DFT results

r²SCAN gives a sheet of VCrI6 a CBM depth below vacuum of 5.38 eV. AM05 gives a 2D sheet of AlSbTe3 (remark: doubtful) a CBM depth below vacuum of 4.09 eV. PBE gives a 2D sheet of ordered In0.5Ga0.5Se (+1.2% biaxial strain in its plane) (remark: doubtful) a CBM depth below vacuum of 4.70 eV. LDA predicts that a 2D sheet of MnBi2Te4 has a CBM depth below vacuum of 4.49 eV. HSE06 gives a 2D sheet of Bi3GaSe3Te3 (remark: doubtful) a CBM depth below vacuum of 4.83 eV. HSE06@PBE gives a sheet of In2ClBr (+1% biaxial strain in its plane) (remark: doubtful) a CBM depth below vacuum of 2.38 eV. PBE predicts that a 2D sheet of BiSbS3 (remark: doubtful) has a CBM depth below vacuum of 5.27 eV. rVV10 gives a 2D sheet of BiSbSeTe2 (+1% biaxial strain in its plane) (remark: doubtful) a CBM depth below vacuum of 4.88 eV. PBE gives a 2D sheet of ordered Sb2Se1.5Te1.25S0.25 (+1% biaxial strain in its plane) (remark: doubtful) a CBM depth below vacuum of 4.03 eV. PBEsol gives a sheet of GeSe (+4.8% uniaxial strain along a shortest lattice vector, other dimensions held) a CBM depth below vacuum of 3.77 eV. PBEsol gives a 2D sheet of CdPb5O6 (+0.5% uniaxial strain in its plane, at right angles to a shortest lattice vector) (remark: doubtful) a CBM depth below vacuum of 2.28 eV. PBE gives a 2D sheet of MoSSe (+0.8% uniaxial strain in its plane, at right angles to a shortest lattice vector) (remark: doubtful) a CBM depth below vacuum of 4.53 eV. PBEsol gives a 2D sheet of BiSbI6 (-0.8% biaxial strain in its plane) a CBM depth below vacuum of 3.89 eV. PBE predicts that a 2D sheet of ordered GaTe0.25Se0.5S0.25 (remark: doubtful) has a CBM depth below vacuum of 3.82 eV. BLYP predicts that a 2D sheet of ZnTeMoO6 has a CBM depth below vacuum of 4.57 eV. revPBE predicts that a 2D sheet of TlGaTe2 (-0.75% uniaxial strain in its plane, at right angles to a shortest lattice vector) (remark: doubtful) has a CBM depth below vacuum of 3.87 eV. r²SCAN gives a 2D sheet of PbPtSe4 a CBM depth below vacuum of 5.45 eV. PBE+D3(BJ) predicts that a sheet of In5GaSe6 (+1.5% biaxial strain in its plane) (remark: doubtful) has a CBM depth below vacuum of 4.57 eV. HSE06@PBE predicts that a 2D sheet of LaYGeI2 (remark: doubtful) has a CBM depth below vacuum of 4.23 eV. PW91 gives a 2D sheet of GeSb2SeTe3 (+2.4% biaxial strain in its plane) (remark: doubtful) a CBM depth below vacuum of 5.15 eV. LDA predicts that a 2D sheet of GeBi2SeTe3 (remark: doubtful) has a CBM depth below vacuum of 4.54 eV. r²SCAN predicts that a 2D sheet of In6Se5S has a CBM depth below vacuum of 4.27 eV. HSE06 gives a 2D sheet of HfSnSeS3 a CBM depth below vacuum of 6.07 eV. WC gives a 2D sheet of PbTiCl3I3 a CBM depth below vacuum of 5.06 eV. r²SCAN predicts that a 2D sheet of ordered In0.5Ga0.5O (remark: doubtful) has a CBM depth below vacuum of 6.48 eV. rSCAN predicts that a 2D sheet of HfSeTe has a CBM depth below vacuum of 4.75 eV. PBE gives a 2D sheet of ordered Hf0.5Zr0.5Se3 (+2% biaxial strain in its plane) (remark: doubtful) a CBM depth below vacuum of 4.80 eV. PBE predicts that a 2D sheet of HfSSe has a CBM depth below vacuum of 4.98 eV. HSE06 predicts that a 2D sheet of MoO2 has a CBM depth below vacuum of 5.69 eV. rSCAN gives a 2D sheet of BiSbTe3 (+3% biaxial strain in its plane) a CBM depth below vacuum of 4.76 eV. PBEsol+SOC gives a 2D sheet of TeMoO6 (remark: doubtful) a CBM depth below vacuum of 7.99 eV. PBEsol predicts that a 2D sheet of PbO (+0.5% biaxial strain in its plane) has a CBM depth below vacuum of 2.09 eV.